Calculated properties

We ran LDA on r2SCAN+rVV10 geometries on a slab model of the orthorhombic Pca21 HfO2 (101) surface (free-standing, 8 cation layers) (after in-plane cell relaxation, using pre-relaxation areas, no surface passivation, c as polar axis, P+ and P− faces as cut) (remark: not checked against measurements) and found that its parent-crystal ΔE vs. bulk monoclinic (P21/c) is 48.6 meV per cation.
We ran r2SCAN+rVV10 with HSE06 band edges + a hydrogenic model with r2SCAN's band mass on I on Te's site in trigonal Te in P3121 (in the growth that favours it most, with chemical potentials relative to the elements of -1.06 eV for I and 0 eV for Te) (remark: an unsure finite-size correction; not checked against measurements) and found that its energy of formation for net charge 0 with the electron chemical potential at the VBM is 1.70 eV.
We ran r2SCAN on InP in F-43m, #216 (uniaxial tension along [100] superimposed on a constant hydrostatic pressure of 4 GPa, other stress components relaxed, stress and strain relative to the hydrostatic state) (remark: past the first instability in r2SCAN) and found that its shortest interatomic distance d(In–P) at the highest stress for pairs that were neighbours before straining is 2.68 Å and its d_max(In–P) at peak stress over pairs that are neighbors at zero strain is 2.68 Å.
We ran optB88-vdW//rev-vdW-DF2 on the surface reaction CH3_ads → CH2_ads + H_ads on single-crystal Mo(111) (remark: the same calculation in rev-vdW-DF2 missed its lab check) and found that its activation energy (Ea) relative to the adsorbed reactant state is 0.77 eV.
When gaseous BiH2(NH2) is calculated with PBE0-D3(BJ), the closest Bi-H separation between the central atom and its ligands is 1.787 Å, the max. Bi-H bond length (central atom to ligand) is 1.804 Å, the interatomic distance between the central bismuth atom and the nitrogen atom of the ligand is 2.148 Å, the IAO partial charge of the central Bi atom is 0.60 e and the net atomic charge of the central bismuth atom by Bader partitioning is 1.07 e.
We ran r2SCAN with a full core hole on an O atom (neighbours Ga at 1.81 Å (which has 5 O), Ga at 1.90 Å (6 O), Ga at 2.23 Å (5 O)) in amorphous Ga2O3 (defect-free, quenched sample 3, 1 eV broadening, energy scale calibrated to ZnO's measured peak) (remark: such values missed their lab check; a learned potential made the glass) and found that its rising-edge energy at 0.25 Mb in the O K-edge absorption spectrum is 532.25 eV, its O K-edge absorption centroid position in the 528–548 eV window is 538.83 eV, its position of the 1st of 3 absorption peaks at the O K edge is 533.9 eV, its O K-edge absorption peak energy (2nd of 3 peaks) is 537.4 eV and its O K-edge absorption peak energy (3rd of 3 peaks) is 539.7 eV.
We ran RPBE on r2SCAN geometries on substitutional Li solute on the Ru site at a coherent (10-12) twin boundary in Ru in P63/mmc, #194 (remark: not checked against measurements; the reference site may not be converged) and found that its ΔE_seg (smaller-volume site in the fault plane, negative = segregation favored) is -0.504 eV.
We ran non-spin-polarized r2SCAN+rVV10//rev-vdW-DF2 on AlI3 dissociation into AlI2 and I on IrAl(110) (remark: the same calculation in rev-vdW-DF2 missed its lab check; these minima needn't be the lowest) and found that its forward activation energy from the local minimum immediately preceding the transition state is 0.009 eV and its Ea,rev from the local minimum directly following the TS is 0.112 eV.
We ran harmonic transition-state theory on rev-vdW-DF2 on CH3CHCH2* -> CH3CHCH* + H* on IrSi(011) with Si termination, in the b < a < c setting (remark: this method missed its lab check on barriers) and found that its base-10 logarithm of the forward reaction rate constant in s⁻¹ at 200 °C is 6.2, its base-10 logarithm of the forward reaction rate constant in s⁻¹ at 300 °C is 7.4, its base-10 logarithm of the forward reaction rate constant in s⁻¹ at 400 °C is 8.3, its log10 of the reverse rate coefficient in s⁻¹ per surface site at 300 °C, for unit coverages of the reacting species is 8.2 and its log10 γ at 300 °C, γ = reaction probability per gas-surface collision is -0.9.
When the gas-phase reaction SiF(OH)3 → Si(OH)3 + F is calculated with a collision-limit estimate on PBE0-D3(BJ) (remark: not checked against measurements), the log10 of the upper limit to the high-pressure-limit rate constant (s⁻¹) at 200 °C is -55.2, the log10 of the upper limit to the high-pressure-limit rate constant (s⁻¹) at 300 °C is -42.5 and the log10 of the upper limit to the high-pressure-limit rate constant (s⁻¹) at 400 °C is -33.7.
When a surface W atom (bonded to H and 10 W; level with the adsorbate-free surface's top heavy atom; one of 2 alike) beside the adsorbed product of the step EtSH → SEt* + H* (EtSH dissociates at a bond to H) on W(110) (clean surface) (0.88 nm⁻² coverage) is calculated with r2SCAN ΔSCF on r2SCAN+rVV10 geometries (remark: its lab check passed, but had no case like this; the product may have lower forms), the W 4f7/2 core-electron binding energy (CEBE) from EF on a scale anchored to one measured line is 31.18 eV, the XPS chemical shift of W 4f7/2 from the substrate component is -0.21 eV, the initial-state part of BE(W 4f7/2) − BE(substrate W 4f7/2) is -0.08 eV and the W 4f7/2 XPS shift due to final-state effects, measured from the substrate's own peak is -0.13 eV.
When the gas-phase reaction SiMe(OMe)3 + NH3 → SiMe(NH2)(OMe)2 + MeOH is calculated with PBE0-D3(BJ), the transition-state imaginary wavenumber (magnitude) is 953 cm⁻¹, the RTS(N-H) for bond breaking is 1.208 Å, the RTS(Si-O) for bond breaking is 2.099 Å, the interatomic distance between oxygen and hydrogen in the transition state, for the bond that forms is 1.261 Å and the interatomic distance between silicon and nitrogen in the transition state, for the bond that forms is 1.855 Å.
When Zr3Cu4Si6 in I4/mmm, #139 (at the r2SCAN equilibrium geometry) is calculated with LAK, the mean Fermi velocity vF is 6.28 ×10⁵ m/s.
When an O atom (bonded to 2 Ga and 1 Zn at 1.86 to 2.05 Å) in amorphous InGaZnO4 (a-InGaZnO4) (non-defective cell, melt-quench realization 1) is calculated with r2SCAN (remark: such values missed their lab check; a learned potential made the glass), the ¹⁷O QCC (C_Q) is 5.28 MHz and the η (EFG) is 0.39.
We ran r2SCAN+rVV10//rev-vdW-DF2 on TaNBr3(a) + H(a) → TaNBr2(a) + HBr(a) on an ε-TaN(10-11) slab terminated by N atoms (remark: this method puts whole depositions too far uphill) and found that its energy change of the surface reaction, each species adsorbed on its own is 2.18 eV.
When the reaction [C5H7O2]* + MoO2Cl2 → Cl* + [C5H7O2]MoO2Cl* at a full inhibitor layer of acetylacetone (enol) (bound by Hacac + OH* → C5H7O2* + H2O; 3.6 per nm²), less one molecule per cell, on a-Al2O3 slab with 7.2 surface OH per nm² (1.11 nm² slab cell, gas phase at 10 Pa) is calculated with transition-state theory on HSE06-D3(BJ)//r2SCAN+rVV10 (remark: not checked against measurements; a surface atom is drawn up, over an unknown barrier; from a constrained structure, not a true saddle; one patch of a glass that a learned potential made; the slab has a lower form; the top may be a constrained point on the way into the layer; with estimated vibrations), the base-10 logarithm of the unimolecular rate constant from the adsorbed state in s⁻¹ at 400 °C is 7.7.
When the reaction 1/2 [CoCl2]2(g) + 8 SiH2Cl2(g) → CoSi2(s) + 6 SiHCl3(g) + 5 H2(g) is calculated with RPBE//rev-vdW-DF2 (remark: this method missed its lab check, putting depositions too far uphill), the reaction energy without zero-point or thermal corrections is -3.11 eV, the thermodynamic driving force as ΔG of reaction at 200 °C, each gas at 1 bar is -3.93 eV, the thermodynamic driving force as ΔG of reaction at 300 °C, each gas at 1 bar is -4.06 eV and the thermodynamic driving force as ΔG of reaction at 400 °C, each gas at 1 bar is -4.20 eV.
When Ta_5 cluster on α-cristobalite SiO2(101) with 4.9 single silanols per nm² (lowest-energy isomer identified, without surface reaction) is calculated with rev-vdW-DF2 (remark: the same calculation in r2SCAN+rVV10 missed its lab check; may include a change of the surface itself; rests on an intact structure that is metastable against reacting with the surface), the energy per metal atom referenced to the bulk phase of the metal is 3.06 eV and the Eb/n relative to isolated gas-phase atoms (positive = bound) is 5.20 eV.
We ran ωB97M-V/SMD//B3LYP-D4 with no outer waters on the aqueous conversion of [Fe(C6H4O2)(OH)(H2O)3] (distorted octahedral, sextet, ligand bound by 2 phenolic O) to [Fe(C6H5O2)(OH)2(H2O)2] (octahedral, sextet, ligand bound by 1 phenolic O and 1 phenolic OH, protonated at coordinated phenolic O) (balanced by liquid water; ligand, in any protonation state: catecholate) (remark: not checked against measurements) and found that its ΔG⦵ at 25 °C is 16.8 kJ mol⁻¹.
When Cu on Zr's site in amorphous Ni50Zr50 (mean over sites) is calculated with r2SCAN (remark: not checked against measurements; a learned potential made the glass; only 1 site gave a value; sites were chosen for an easy hop of the host's atom), the Eb(solute–V_Zr), neighbouring pair, positive for attraction is -0.22 eV and the migration barrier into a neighboring Zr vacancy is 0.35 eV.
We ran PBE0-D3(BJ)//ωB97X-D3(BJ) on the gas-phase ion-pair formation e⁻ + Pd(acac) → Pd⁺ + acac⁻ + e⁻ (acac: acetylacetonato) (remark: not checked against measurements) and found that its thermochemical onset at 0 K is 8.22 eV.
We ran transition-state theory on ωB97M-V//PBE0-D3(BJ) on the gas-phase reaction ZnCl(NHMe) → ZnHCl + HN=CH2 (remark: not checked against measurements) and found that its common logarithm of the unimolecular rate coefficient in the high-pressure limit (s⁻¹), 200 °C is -8.0, its common logarithm of the unimolecular rate coefficient in the high-pressure limit (s⁻¹), 300 °C is -4.3 and its common logarithm of the unimolecular rate coefficient in the high-pressure limit (s⁻¹), 400 °C is -1.8.
When Si diffusion via vacancies in TiAl3 in I4/mmm, #139 (on the Al sublattice, in a pair with one Al vacancy) is calculated with optB86b-vdW on r2SCAN geometries (remark: the same calculation in r2SCAN missed its lab check; an upper bound), the extrinsic diffusion activation energy (fixed vacancy concentration) is 0.77 eV.
We ran CCSD(T)//ωB97X-D3(BJ) on the gas-phase dissociative ionization e⁻ + Si(nBu)Cl2 → SiCl2 + nBu⁺ (rearranged) + 2 e⁻ (remark: not checked against measurements) and found that its thermochemical onset at 0 K is 9.05 eV.
When the reaction Ni(tmeda)Cl2* → Ni(CH3N(CH3)CH2CHN(CH3)CH3)Cl2* + H* on Si-terminated NiSi2(111) (tmeda: tetramethylethylenediamine) is calculated with optB88-vdW//rev-vdW-DF2 (remark: the same calculation in rev-vdW-DF2 missed its lab check; a much lower path may exist; it probably has a faster way to split), the activation energy (Ea) relative to the adsorbed reactant state is 2.72 eV and the apparent activation energy relative to the gas-phase reactant is 0.97 eV.
When an isolated Ir adatom on Rh(110) is calculated with PBEsol (remark: functionals disagree on its spin), the nearest-neighbor Rh distance at the saddle point of the minimum-barrier hop is 2.37 Å, the height h at the TS of the most favorable hop, above the top atom of the clean surface is 1.10 Å, the Bader charge at the saddle point for the most favorable hop is -0.17 e and the abs(ms) of the adatom from Hirshfeld partitioning, saddle point of the lowest-barrier hop is 0.00 μB.
We ran rev-vdW-DF2 on the reaction SiI2N(CH3)2* → N(CH3)2* + SiI2* on Si-terminated TiSi(210) (axes b < c < a) (remark: this method missed its lab check; the barrier may be too low, as DFT didn't follow the whole path) and found that its activation energy (Ea) relative to the adsorbed reactant state is 1.40 eV.
When gaseous Y(NH2)2 (name: diamidoyttrium) is calculated with ωB97X-D3(BJ), the centre-to-ligand Y–N distance is 2.127 Å and the θ_N-Y-N is 116 °.
We ran r2SCAN+rVV10 on rock salt ZnO with Be on 8.33% of the cation sites (stress-free, one quasi-random Zn44Be4O48 cell) and found that its effective number of nearest neighbors of Zn is 5.8, its average bond length of Zn is 2.117 Å, its effective number of nearest neighbors of Be is 3.0, its average bond length of Be is 1.598 Å, its effective number of nearest neighbors of O is 4.6 and its average bond length of O is 1.990 Å.
We ran ωB97M(2)//PBE0-D3(BJ) on the gas-phase reaction Zr(tBu)4 → ZrH(tBu)3 + Me2C=CH2 (remark: not checked against measurements) and found that its one-step enthalpy of the transition state relative to the reactants at 298 K is 139.0 kJ mol⁻¹.
We ran TASK on a Ge dangling bond (backed by two Si and one Ge) near the interface of SiO2 on relaxed Si0.5Ge0.5(001) (0.9 Å into the Si0.5Ge0.5 from interface 1) (remark: one site in one model; the same calculation in HSE06 failed its lab check on Si and SiC) and found that its trap energy ET − EV for the 0/-1 transition, with respect to the Si0.5Ge0.5 valence band is 0.15 eV.
We ran r2SCAN+rVV10 on one Mn atom on free-standing monolayer 1H-MoTe2 with O in place of one Te of the upper face (where it lands from below) (remark: this method missed its lab check) and found that its z (mid-plane of the sheet = 0) is -3.56 Å.